Computed values

stepped Rh(211) with one Rh atom at a depth of 0.7 Å replaced by Ta was studied in BEEF-vdW on rescaled rev-vdW-DF2 geometries (remark: the same calculation in rev-vdW-DF2 missed its lab check on pure metals), where its substitution energy (Ta taken from solid Ta, Rh returned to solid Rh) equals -1.82 eV and its segregation energy (from the like site 4.5 Å deep, negative if this site is favored) equals 0.06 eV.
Within LC-ωPBE, a near-interface Ge dangling-bond defect backed by one Ge and two Si at SiO₂ on relaxed Si₀.₂₅Ge₀.₇₅(001) (0.9 Å into the Si0.25Ge0.75 from interface 1, total charge 0, reaction: Ge• + H2 → Ge-H + H) (remark: one path at one site in one model; the released atom ends up bonded, not free; the same calculation in HSE06 missed its lab check) is found to have a forward barrier of 1.09 eV.
Within r²SCAN+rVV10, polar orthorhombic (Pca21) HfO2 with Ta on 12.5% of the cation sites and compensating vacancies on 3.12% of the cation sites (stress-free, one quasi-random Hf27Ta4O64 cell) is found to have a mean static permittivity (at fixed strain) of 22.9, a static permittivity along the long axis a (at fixed strain) of 20.0, a static permittivity along b (at fixed strain) of 25.0 and a static permittivity along the polar axis c (at fixed strain) of 23.5.
Within HSE06 on r²SCAN+rVV10 geometries, Gd-doped layered hexagonal Al₀.₈₃Sc₀.₁₇N (16.7% of cation sites, layers held flat) (stress-free, one quasi-random Al32Sc8Gd8N48 cell) (remark: this method missed its lab check; 4f levels left out) is found to have a calculated band gap (counting any defect levels) of 2.4 eV.
The reaction Si3H8(g) → SiH(SiH3)2* + H* (dissociative adsorption) at two neighbouring rebonded atoms at a step's foot (bare Si and bare Si) on otherwise H-covered Si(001)-2×1 with rebonded SB steps (4.73 nm² cell) was studied in HSE06-D3(BJ)//r²SCAN+rVV10 (remark: not checked against measurements), where its adsorption energy before reaction (negative if bound) equals -0.87 eV and its reaction energy (from the separated reactants to the product) equals -3.05 eV.
sulfur atom replacing gallium in a free-standing GaS monolayer was studied in HSE06 (remark: such sites, shapes and spins missed their lab check), where its net spin moment (charge +1) equals 0.0 μB, its net spin moment (charge 0) equals 1 μB, its net spin moment (charge -1) equals 0.0 μB and its net spin moment (charge -2) equals 1 μB.
Within ωB97M-V/C-PCM//B3LYP-D4, the aqueous cleavage of the Al-O bond of AlF2(H2O)-OAl(OH)2(H2O) (a cluster model of Al2O3) by H3PO4 (3 further explicit waters, etchant at 1 mol/L, a path on which the metal first binds the new group) (remark: this method missed its lab check; the change with temperature is unreliable; the metal has fewer neighbors than in many solids, so may react far more easily than its film; the metal may hold too few waters; ωB97M-V's barriers on metals are below measured ones; forms with a further bridge, which can be much lower, were left out) is found to have a log10 of the Eyring rate per bond in s⁻¹ (80 °C, 1 mol/L of etchant) of 8.1 and a log10 of the Eyring rate per bond in s⁻¹ (160 °C, 1 mol/L of etchant) of 9.0.
A C atom (in C11H22HfN3; bonded to H and 2 C, and to Al and Ru of the surface) of reacted HfCp(NMe2)3 (split into C11H22HfN3 (on Al and Ru) and H (on Ru)) on clean (110)-oriented RuAl surface (coverage 1.00 per nm²) was studied in r²SCAN on r²SCAN+rVV10 geometries (remark: other products may be lower), where its Bader charge of C (ground state) equals -0.42 e, its Bader charge of C (with the core hole, counting its charge) equals -1.28 e and its adsorbate's gain of Bader electrons with the core hole (which overstates the charge transfer) equals 0.76.
Within rev-vdW-DF2//r²SCAN+rVV10, the reaction I(g) → I(surface) on Cu(100) surface carrying 7.9 adsorbed iodine atoms per nm², with no termination before adsorption (1.01 nm² cell) (remark: r2SCAN+rVV10 missed its lab check; a rebuilt layer, which a real surface needn't reach) is found to have a mean reaction energy (from zero up to this coverage) of -2.56 eV.
the surface reaction IrF₆(ads) + AlH₂(ads) → IrF₅(ads) + AlH₂F(ads) on Ir(111) was studied in harmonic transition-state theory on rev-vdW-DF2 (remark: this method missed its lab check on barriers; a bond is so stretched that an adsorbate may be little more than its pieces; a lower path, on which other bonds change too, may exist), where its log10 of the forward rate constant in s⁻¹ (200 °C, per site at unit coverages) equals 10.7, its log10 of the forward rate constant in s⁻¹ (300 °C, per site at unit coverages) equals 10.9, its log10 of the forward rate constant in s⁻¹ (400 °C, per site at unit coverages) equals 11.1 and its log10 of the backward rate constant in s⁻¹ (300 °C, per site at unit coverages) equals -16.7.
Within PBEsol on rescaled r²SCAN geometries, an interstitial N atom (Nᵢ) in nickel monoaluminide (NiAl) (No. 221) (under 1 bar each of NH3 and H2, if no compound forms) (remark: not checked against measurements) is found to have a log10 of the solubility in N atoms per host atom (100 °C) of -28.3, a log10 of the solubility in N atoms per host atom (400 °C) of -15.0 and a log10 of the solubility in N atoms per host atom (800 °C) of -8.6.
Within PBEsol on HSE06 geometries, Mg on Zr's site in monoclinic ZrO2 (P21/c) (charge -1, spin 1/2, about C1 symmetry, nucleus: Zr with 7 O at 2.03 to 2.25 Å, 2.2 Å from the atom with the most spin) (remark: this charge is never the stable one) is found to have a quadrupole coupling eQVzz/h of ⁹¹Zr of 12.0 MHz and a net spin on the atom (in its Voronoi cell) of -0.013 electrons.
wz-GaN with a cation-site Lu concentration of 33.3% (stress-free, one quasi-random Ga32Lu16N48 cell) was studied in PBEsol (remark: not checked against measurements), where its lattice constant a equals 3.359 Å and its lattice constant c equals 5.266 Å.
The vacancy-Ga pair (VZn–GaZn) in IGZO (InGaZnO₄) (No. 10) (Ga and Zn ordered in rows, charge -1, atom: O with 3 In at 2.09 to 2.10 Å, 2.0 Å from the defect) was studied in r2SCAN, where its Bader charge of O (ground state) equals -1.22 e and its change in the Bader charge of O (from the perfect crystal) equals 0.06 e.
Within r²SCAN+rVV10, the GaN (0001) face bearing H₂O on one in four first-layer Ga atoms and OH on all the others, once it has adsorbed 7.6 HCl/nm² (1.05 nm² cell) (remark: a rebuilt layer, which a real surface needn't reach; the polar slab has an unscreened field; the starting surface has a lower form) is found to have a mean Bader charge (added H bonded to 1 N) of 0.35 e and a mean H-N bond length (added H bonded to 1 N) of 1.019 Å.
Within ωB97M-V/SMD//B3LYP-D4, the aqueous cleavage of the Si-O bond of Si(OH)3-OSi(OH)3 (a cluster model of SiO2) by HF with acetic acid (3 further explicit waters, etchant at 1 mol/L, its parts already together, associative path) (remark: this method missed its lab check) is found to have a Gibbs energy barrier at 25 °C (largest rise from the reactants or any minimum reached first) of 48.8 kJ/mol and a log10 of the Eyring rate per bond in s⁻¹ (25 °C, 1 mol/L of preassociated etchant) of 4.2.